Simulation summary

Task: estimate the r2SCAN+rVV10 result for TaSe2I2 (C2/m).
Answer: average Bader volume of Ta 14.0 Å^3, average Bader volume of Se 28.3 Å^3 and average Bader volume of I 39.5 Å^3

Task: estimate the DFT-r2SCAN result for Y5Al2Sb (I4/mcm).
Answer: average Bader volume of Y 20.3 Å^3, average Bader volume of Al 34.9 Å^3 and average Bader volume of Sb 44.1 Å^3

Task: estimate the DFT-r2SCAN result for CaAgZnSn2 (I-4m2).
Answer: average Bader volume of Ca 16.1 Å^3, average Bader volume of Ag 23.6 Å^3, average Bader volume of Zn 18.7 Å^3 and average Bader volume of Sn 30.9 Å^3

Task: estimate the r2SCAN+rVV10 result for BrF4·2HF (Pc).
Answer: average Bader volume of H 0.9 Å^3, average Bader volume of Br 14.2 Å^3 and average Bader volume of F 15.7 Å^3

Task: estimate the DFT-r2SCAN result for Ca2Cu3AgAs4 (P-4m2).
Answer: average Bader volume of Ca 14.0 Å^3, average Bader volume of Cu 14.6 Å^3, average Bader volume of Ag 19.1 Å^3 and average Bader volume of As 23.4 Å^3

Q: What does DFT-r2SCAN give for TiNbIn (C2/m)?
A: The average Bader volume of Ti is 12.9 Å^3, the average Bader volume of Nb is 20.2 Å^3 and the average Bader volume of In is 23.5 Å^3.

Q: What does DFT-r2SCAN give for Ca5Al5Sn (P-6m2)?
A: The average Bader volume of Ca is 16.2 Å^3, the average Bader volume of Al is 27.7 Å^3 and the average Bader volume of Sn is 58.5 Å^3.

Q: What does DFT-r2SCAN give for Cr3PtB3 (Cmcm)?
A: The average Bader volume of Cr is 9.6 Å^3, the average Bader volume of Pt is 17.6 Å^3 and the average Bader volume of B is 8.5 Å^3.

Task: estimate the DFT-r2SCAN result for Sr2Mg2Al15 (R-3m).
Answer: average Bader volume of Sr 19.3 Å^3, average Bader volume of Mg 6.5 Å^3 and average Bader volume of Al 21.1 Å^3

Task: estimate the DFT-r2SCAN result for Rb2CuCl2F4 (I4/mmm).
Answer: average Bader volume of Rb 25.1 Å^3, average Bader volume of Cu 8.9 Å^3, average Bader volume of Cl 23.7 Å^3 and average Bader volume of F 15.1 Å^3

Q: What does r2SCAN+U+rVV10 give for AgPb2MnCl8 (P2/m)?
A: The average Bader volume of Ag is 18.7 Å^3, the average Bader volume of Pb is 23.3 Å^3, the average Bader volume of Mn is 11.0 Å^3 and the average Bader volume of Cl is 30.3 Å^3.

Task: estimate the DFT-r2SCAN result for Co4PtAl5 (P4/mmm).
Answer: average Bader volume of Co 18.1 Å^3, average Bader volume of Pt 22.3 Å^3 and average Bader volume of Al 5.2 Å^3

Task: estimate the r2SCAN+rVV10 result for tin(II) telluride (Pnma).
Answer: average Bader volume of Sn 26.8 Å^3 and average Bader volume of Te 37.6 Å^3

Q: What does r2SCAN+rVV10 give for Cs2AgPdCl5 (P4/mmm)?
A: The average Bader volume of Cs is 36.7 Å^3, the average Bader volume of Ag is 18.4 Å^3, the average Bader volume of Pd is 24.5 Å^3 and the average Bader volume of Cl is 28.6 Å^3.

Q: What does r2SCAN+rVV10 give for LiAuIn2Te4 (I-42m)?
A: The average Bader volume of Li is 3.9 Å^3, the average Bader volume of Au is 29.8 Å^3, the average Bader volume of In is 24.7 Å^3 and the average Bader volume of Te is 44.1 Å^3.

Task: estimate the DFT-r2SCAN result for IrAu2Zn3 (Cmmm).
Answer: average Bader volume of Ir 18.6 Å^3, average Bader volume of Au 19.2 Å^3 and average Bader volume of Zn 10.9 Å^3

Task: estimate the DFT-r2SCAN result for Li3Mg2ReO6 (C2/m).
Answer: average Bader volume of Li 3.0 Å^3, average Bader volume of Mg 4.4 Å^3, average Bader volume of Re 10.2 Å^3 and average Bader volume of O 13.8 Å^3

Task: estimate the DFT-r2SCAN result for Ca5Ge3F (I4/mcm).
Answer: average Bader volume of Ca 15.1 Å^3, average Bader volume of Ge 42.0 Å^3 and average Bader volume of F 14.7 Å^3

Q: What does DFT-r2SCAN give for Tl2HgF4 (Cmmm)?
A: The average Bader volume of Tl is 29.9 Å^3, the average Bader volume of Hg is 18.9 Å^3 and the average Bader volume of F is 15.5 Å^3.

Q: What does r2SCAN+rVV10 give for Rb2PaI2Br4 (I4/mmm)?
A: The average Bader volume of Rb is 32.1 Å^3, the average Bader volume of Pa is 20.8 Å^3, the average Bader volume of I is 50.9 Å^3 and the average Bader volume of Br is 41.4 Å^3.

Q: What does r2SCAN+rVV10 give for C3H3CsN2O3S (P2_1/c)?
A: The average Bader volume of Cs is 35.6 Å^3, the average Bader volume of C is 10.4 Å^3, the average Bader volume of O is 18.0 Å^3, the average Bader volume of N is 14.2 Å^3, the average Bader volume of H is 4.4 Å^3 and the average Bader volume of S is 5.1 Å^3.

Q: What does DFT-r2SCAN give for LaPdZn3 (Cmcm)?
A: The average Bader volume of La is 22.8 Å^3, the average Bader volume of Pd is 23.1 Å^3 and the average Bader volume of Zn is 17.1 Å^3.

Task: estimate the DFT-r2SCAN result for RbGa(SeO4)2 (P-3).
Answer: average Bader volume of Rb 27.2 Å^3, average Bader volume of Ga 6.8 Å^3, average Bader volume of Se 8.3 Å^3 and average Bader volume of O 15.8 Å^3

Task: estimate the r2SCAN+rVV10 result for AsTe (C2).
Answer: average Bader volume of As 25.3 Å^3 and average Bader volume of Te 38.7 Å^3